Calculated properties

At the WC level, EuGe2-type CaSi2 (P-3m1) (-1.5% biaxial strain in the (11-20) plane) shows a density of states within about 0.2 eV of the Fermi energy of 0.207 states/eV per atom and a ⟨v_F⟩ of 6.446 10⁵ m/s.

According to PBEsol, ordered PdGe0.5Si0.5 (Pmn21) (+1.5% biaxial strain in the (001) plane, other dimensions held) has a density of states within about 0.2 eV of the Fermi energy of 0.247 states/eV per atom, a strain energy of 6.725 meV per atom and an average in-plane stress (tensile positive) of 4.666 GPa.

At the LDA level, NiSbTe4 (P2/m) (+1.6% biaxial strain in the (010) plane, other dimensions held) shows a density of states within about 0.2 eV of the Fermi energy of 0.594 states/eV per atom, a strain energy of 5.005 meV per atom and an average in-plane stress (tensile positive) of 1.831 GPa.

At the PBE level, MnP (Pnma) (remark: doubtful: a missing or small moment may come from starting with too little spin, or none) shows a density of states within about 0.2 eV of the Fermi energy of 1.044 states/eV per atom.